Simulation summary

| Crystal | Space group | Theory | Vzz(Al) [×10²¹ V/m²] | Al-site field-gradient asymmetry parameter | Magnitude of e²qQ/h at the Al site [MHz] | Highest nuclear quadrupole resonance frequency of aluminum [MHz] |
|---|---|---|---|---|---|---|
| Eu3Al2Ge4 | C2/m | r2SCAN | 1.56 | 0.59 | 5.55 | 1.57 |